At the PBEsol + non-self-consistent spin-orbit coupling on rescaled r2SCAN geometries level, an unsupported Ø 1.26 nm nanowire with [100] axial orientation, made of WSi$_{2}$ in I4/mmm, no. 139 (30 atoms per unit cell, composition W$_{10}$Si$_{20}$, T = 300 K, transport along the wire axis) (remark: not checked against measurements) shows a ballistic conductance for a Fermi level shift of -0.2 eV of 7.06 G₀, a ballistic conductance for a Fermi level shift of -0.1 eV of 5.55 G₀, a ballistic conductance for a Fermi level shift of +0.1 eV of 5.73 G₀ and a ballistic conductance for a Fermi level shift of +0.2 eV of 6.68 G₀.